Simulation summary

Task: estimate the r2SCAN+D4 result for hexagonal Mo3B2Se9 (#189).
Answer: volume 21 Å³ per atom